| formula | system | functional | remark | result |
|---|---|---|---|---|
| gas-phase protonolysis TS for ZrCl₄ + (CH₃)₃CNH₂ → Zr((CH₃)₃CNH)Cl₃ + HCl | reaction path with spin multiplicity 1 | ωB97X-D3(BJ) | - | magnitude of the imaginary frequency 122 cm-1; total Hirshfeld charge on the first reactant's atoms -0.08 e |
| β-SiC | Pb dopant on a C site, defect charge +3, spin moment 3 μB, concentration 1·10²⁰ cm⁻³, neglecting scattering by free electrons and holes | HSE06 (partly with r²SCAN force constants) + T-matrix and Boltzmann transport | the same calculation in r2SCAN missed its lab check on dopants that give free carriers; leaves out scattering by the defect's spin or reorientation; from a small supercell, whose images affect the defect strongly | mean phonon-defect scattering rate from the mass change alone (2 THz) 5.5 ns⁻¹; mean phonon-defect scattering rate from the mass change alone (3 THz) 86 ns⁻¹; mean phonon-defect scattering rate from the mass change alone (4 THz) 920 ns⁻¹; mean phonon-defect scattering rate from the mass change alone (6 THz) 120 ns⁻¹; mean phonon-defect scattering rate from the mass change alone (8 THz) 65 ns⁻¹; mean phonon-defect scattering rate from the mass change alone (12 THz) 79 ns⁻¹ |